Calculated properties

formula, symmetry, case, functional, remark, ω_max(Γ) [cm⁻¹]
WMoSTe3, P3m1, -1.2% uniaxial strain along [1-100], rVV10, without LO-TO splitting, 377
Ba2ZrTiO6, P4/mmm, "+1% biaxial strain in the (100) plane, other dimensions held", DFT (PBEsol), without LO-TO splitting, 660
PdSeS, P21/c, -1% uniaxial strain along [001], r2SCAN+rVV10, without LO-TO splitting, 443
In2Al2PSb3, "Pmm2, orthorhombic", -, SevenNet-l3i5 (machine-learned potential), without LO-TO splitting, 336
Sr2ZrMnO6, "P4/mmm, tetragonal", -, PET-OMat-S (machine-learned potential), not the ground state; without LO-TO splitting, 691
Pb2TiZrO6, "P4/mmm, tetragonal", -, SevenNet-l3i5+D3(BJ) (machine-learned potential), without LO-TO splitting, 742
GaLuO3, "Imm2, orthorhombic", -, MACE-MPA-0+D3(BJ) (machine-learned potential), without LO-TO splitting, 736
SnZn4O5, R3m, -, SevenNet-0 (machine-learned potential), without LO-TO splitting, 515
TiTaAl6, P4/mmm, -, DFT (PBEsol), without LO-TO splitting, 356
GaScN2, "P-4m2, tetragonal", -, DFT (PBEsol), without LO-TO splitting, 642
BAl5P6, "Cm, monoclinic", -, GFN1-xTB (tight binding), without LO-TO splitting, 519
AlInO3, R3c, -1.5% uniaxial strain along [11-20], DFT-LDA, without LO-TO splitting, 701
SnHgSe2, "P-6m2, hexagonal", -, rVV10, without LO-TO splitting, 172
GeBiSbTe4, C2/m, -, PET-OMat-S (machine-learned potential), without LO-TO splitting, 168
Zr3Sn3N8, "R3, rhombohedral", -, PET-OMAD-S (machine-learned potential), without LO-TO splitting, 747
L10-ordered MnGa, -, P = 3 GPa, DFT (PBE), without LO-TO splitting, 269